InGa3PBiSb2 in Cm was studied in DFT (r2SCAN) (remark: doubtful: it includes the strain energy of another functional's geometry), where its enthalpy of mixing ΔH<sub>mix</sub> from the R3m end members InGa<sub>3</sub>PSb<sub>3</sub> and InGa<sub>3</sub>PBi<sub>3</sub> equals 4.148 meV atom⁻¹. Within DFT-PBEsol, Bi<sub>2</sub>Ga<sub>3</sub>InPSb in Cm (remark: doubtful: it includes the strain energy of another functional's geometry) is found to have an enthalpy of mixing ΔH<sub>mix</sub> from the R3m end members InGa<sub>3</sub>PSb<sub>3</sub> and InGa<sub>3</sub>PBi<sub>3</sub> of 4.402 meV atom⁻¹.